Computed values

Compound, Space group, Case, Method, Remark, Result
Sr6ZrO8, Fm-3m, "temperature: 600, mass of: Sr, mass: 24.3", "Boltzmann equation in the hybrid HSE06, with Sr's mass set to 24.3", -, "wave-like tunneling fraction of κ_L at 600 K from the HSE06 Boltzmann transport equation with one element's atomic mass altered 23.20 %; relative contribution of four-phonon processes to the scattering of heat-carrying modes at 600 K, from the HSE06 Boltzmann transport equation with the atomic mass of one element modified 10.0 %; MFP above which phonons carry half of the heat at 600 K (HSE06 Boltzmann transport, mass of one element altered) 14.0 nm; lattice thermal conductivity along the a axis at 600 K from the Boltzmann transport equation using HSE06, with the mass of one element altered 3.13 W m⁻¹ K⁻¹; BTE-calculated LTC along the b axis at 600 K using the HSE06 hybrid functional with one element assigned a different mass 3.13 W m⁻¹ K⁻¹; c-axis lattice thermal conductivity κ_l at T = 600 K from Boltzmann transport with the HSE06 hybrid functional and a modified mass for one element 3.13 W m⁻¹ K⁻¹"
(131)-oriented Sr2Y3Te6 surface, C2/m, -, r²SCAN+rVV10, -, work function φ 3.09 eV
CuRh2Te4, C2/m, -, "Meep, on r²SCAN", -, wire grid polarizer contrast ratio at 365 nm 19.5 dB; TM transmittance of the wire-grid polarizer at 365 nm 63 %
antimony trisulfide, Pnma, -, "derived from AMSET without the carriers' screening of phonons (r²SCAN's bands fitted to HSE06's, with spin-orbit coupling), and from the phonons' Boltzmann equation (r²SCAN+rVV10)", -, maximum p-type thermoelectric figure of merit at 900 K (κ_L scaled from 300 K) 0.462
MgZnS2, P-4m2, -, "B3LYP, of the electrons alone, at long wavelengths", -, optical birefringence 0.028; optical refractive index 2.095
Ba3Ge6O9N4, P3, -, HSE06, -, calculated E_g^dir 4.87 eV; calculated band gap with SOC 4.76 eV
CdZn2Te3, Imm2, temperature: 300, r²SCAN+rVV10, -, "lattice thermal conductivity along the most conductive direction at 300 K (BTE, r2SCAN) 7.39 W m⁻¹ K⁻¹; Tr(κ_L)/3 of the isotopically pure material at 300 K (BTE, r2SCAN functional) 6.96 W m⁻¹ K⁻¹; r2SCAN+rVV10 four-phonon scattering fraction for heat-carrying modes at 300 K 19.6 %; thermal-conductivity-weighted median phonon mean free path at 300 K from r2SCAN BTE calculations 160.0 nm; a-axis lattice thermal conductivity at 300 K (r2SCAN, phonon BTE) 7.39 W m⁻¹ K⁻¹; r2SCAN lattice thermal conductivity κ_L in the b direction at 300 K from the phonon Boltzmann equation 6.31 W m⁻¹ K⁻¹"
InGeS3, P-31m, -, Boltzmann equation in r²SCAN+rVV10, -, "off-diagonal share of the lattice thermal conductivity at 300 K from r2SCAN Boltzmann transport 2.89 %; ratio of the largest to the smallest principal lattice thermal conductivity at 300 K in r2SCAN with van der Waals interactions 3.79; lowest directional κ_L at 300 K (r2SCAN, phonon BTE) 1.91 W m⁻¹ K⁻¹; mode-averaged phonon linewidth normalized by frequency at 300 K in r2SCAN with van der Waals corrections 2.1 %"
Ca4RuO6, R-3c, "temperature: 300, mass of: Ca, mass: 137.3", "Boltzmann equation in r²SCAN, with Ca's mass set to 137.3", without scattering by spins, "average lattice thermal conductivity at 300 K (BTE, r2SCAN) with the atomic mass of one element changed 3.80 W m⁻¹ K⁻¹; phonon thermal conductivity κ_ph in the highest-κ direction at 300 K, from the Boltzmann equation with r2SCAN and a modified mass for one element 4.78 W m⁻¹ K⁻¹; lowest directional κ_L at 300 K (r2SCAN, phonon BTE, mass of one element altered) 3.31 W m⁻¹ K⁻¹; r2SCAN-BTE phonon thermal conductivity anisotropy factor (highest/lowest direction) at 300 K after changing the atomic mass of one element 1.44; κ_lat (avg., isotopically pure, 300 K, r2SCAN-BTE, mass of one element modified) 3.84 W m⁻¹ K⁻¹; κ_L along a at 300 K (BTE, r2SCAN, one element's mass modified) 3.31 W m⁻¹ K⁻¹"
CdGaSbS, R3m, -, "AMSET without the carriers' screening of phonons (r²SCAN's bands fitted to HSE06's, with spin-orbit coupling)", -, POP share of the total electron scattering rate at 900 K (pure crystal) 95 %; AMSET peak σS² along the most favourable axis divided by σS² along the least favourable axis at equal n-type doping and 900 K 1.5; maximum n-type power factor along the best axis at 900 K (AMSET) 11.1 μW/(cm K²); electrical conductivity σ calculated with AMSET for 10¹⁹ cm⁻³ electron doping at 900 K 166 S/cm; μ_n from AMSET at 900 K and 10¹⁹ electrons/cm³ 104 cm²/(V s)
Mg2GaCr3S8, R-3m, -, r2SCAN, -, ρ 3.31 g cm⁻³; energy relative to competing phases 28 meV atom⁻¹; atomisation energy per atom 4.06 eV per atom
ZrMnFe, Amm2, -, r2SCAN, -, max. atomic moment 3.12 Bohr magnetons; magnetization 0.72 T; magnitude of the spin polarization at the Fermi level 10 %; energy by which FM order is favored over the best competing order -34 meV per magnetic atom
Zn3Ti2O7, Cmc2_1, -, r2SCAN, -, atomic volume 10.2 Å3/atom
BaMnTeO6, P312, -, r²SCAN+U, -, formation energy per atom -2.05 eV per atom
Y3AlO6, Cmc2_1, -, Boltzmann equation in r²SCAN, -, off-diagonal share of the lattice thermal conductivity at 300 K from r2SCAN Boltzmann transport 8.48 %; mean relative phonon linewidth at 300 K (r2SCAN) 1.8 %
Fe5Co6Al, I4/mmm, -, r2SCAN, -, atomic volume 11.4 Å3/atom